{"formula": "triclinic NaMn2O3(OH)", "sg": "P-1", "xc": "r2SCAN+U+rVV10", "ρ_calc [g/cm3]": 4.13, "formation energy with respect to competing phases [meV atom⁻¹]": 17}